We ran SG4 on GaAl4N2P3 (I-4m2) ((001) biaxial strain, ε = -1.6%) and found that its volume is 15.4 Å³ per atom.
When CaSc2B2O7 (R32) (at 2 GPa) is calculated with HISS, the volume is 15.0 Å³ per atom.
When TiSnO4 (Cmmm) is calculated with SOGGA, the volume is 11.2 Å³ per atom.
When ZrMoC (P31m) is calculated with WC, the volume is 14.0 Å³ per atom.
We ran PET-MAD-S 1.6 (machine-learned potential) on TiNbSnC (P63mc) and found that its volume is 15.4 Å³ per atom.
We ran GGA-PBEsol on LiVSeS2 (Cm) (remark: doubtful: it relaxed to a cell whose proportions differ from the given one's by over 8%) and found that its volume is 21.8 Å³ per atom.
When Fr2NbSeI5 (I4mm) is calculated with PET-MAD-S 1.6 (machine-learned potential), the volume is 42.7 Å³ per atom.
We ran r²SCAN+rVV10 on B3N2As (I-4m2) (P = 5 GPa) and found that its volume is 8.0 Å³ per atom.
We ran HSE06+D3(BJ) on TeOCl2 (Pca2_1) (remark: doubtful: it relaxed to a cell whose proportions differ from the given one's by over 8%) and found that its volume is 22.0 Å³ per atom.
When ScNbRu4 (F-43m) is calculated with GGA-PBEsol, the volume is 15.5 Å³ per atom.
We ran PET-OMat-S (machine-learned potential) on RbNaO (R-3m) and found that its volume is 23.3 Å³ per atom.
When SnCd4Se2Te3 (R3m) is calculated with PET-OMAD-S (machine-learned potential), the volume is 25.7 Å³ per atom.
We ran HSE on NaAg4Br5 (I4/mmm) ((001) biaxial strain, ε = -1.6%) and found that its volume is 24.7 Å³ per atom.
When Ti2TaAl (Fm-3m) is calculated with GGA-PBEsol, the volume is 16.3 Å³ per atom.
When W2B3 (Imm2) is calculated with HSE12s, the volume is 9.6 Å³ per atom.
We ran HSE on Sr2Ir2AlSi (P4mm) and found that its volume is 23.8 Å³ per atom.